As measured, unstrained CaF2 (Fm-3m) has a band gap of 12.6 eV. We ran HISS on alpha-CaF₂ (-1% uniaxial strain along [110]) and found that its calculated Eg is 10.62 eV.